Computed values

With LDA, we obtain for InGa3Se3S (P3m1) (-1% biaxial strain in the (0001) plane) a harmonic mean of the directional hole effective masses of 0.254 mₑ.

With PBE, we obtain for AgAsF4 (Cmmm) (remark: doubtful) a CBM effective mass of 1.33 mₑ.

Calculations on Ni2PAs (Amm2) (+4.5% uniaxial strain along [010]) with LDA yield a density of states N(E) averaged over approximately E_F ± 0.4 eV of 0.570 states/eV per atom.

Calculations on cubic TiO2 (Fm-3m) with PBE yield a formation energy from the elements of -2.75 eV/atom. Measurements on TiO2 (phase not stated) find a formation enthalpy of -944.7 kJ/mol, or -3.264 eV/atom (298 K).

With MACE-MPA-0+D3(BJ) (machine-learned potential), we obtain for SnZnO2 (P21/m) a formation energy from the elements of -1.38 eV/atom.

With PBE+D3(BJ), we obtain for Ga8PAs7 (Cm) (+1.8% shear strain between [001] and [010]) (remark: doubtful: the gap is so narrow that the bands may be inverted) a harmonic mean of the directional hole effective masses of 0.049 mₑ.

With PBEsol, we obtain for LaOF (F-43m) (remark: without LO-TO splitting) a highest-frequency Γ mode without LO–TO splitting of 359 cm^-1.

With PBE, we obtain for Ag2H (P-3m1) a computed band gap of 0.00 eV.

With LDA, we obtain for a sheet of SnGeSeTe (remark: doubtful) an EA of 4.52 eV.

Calculations on NaAgO2 (C2/m) (+1.5% shear strain between [010] and [100]) with PET-OMat-S (machine-learned potential) yield a strain energy E_s of 0.122 meV per atom and a σ_shear of 0.187 GPa.

With HSE03, we obtain for Sn2TiS6 (C2/m) a computed E_g^dir of 1.177 eV.

Calculations on SnPbGe2Si16 (Pm) (+1.5% biaxial strain in the (001) plane) with LDA yield a computed band gap of 0.00 eV.